DFT results

According to HSE, Cd on Ga's site in zinc-blende GaAs (F-43m) (charge -1) has a nearest-neighbor Cd–As distance (4 As atoms) of 2.57 angstrom and a Cd–As bond-stretching force constant (4 nearest As neighbours) of 5.7 eV/Å².